Compound, Symmetry, System, Method, Remark, Electron effective mass [m_e]
chromous iodide, -, two-dimensional (2D) nanosheet, WC, doubtful, 1.06
ordered Na₀.₅Li₁.₅Se, #67, -, PBE, -, 0.59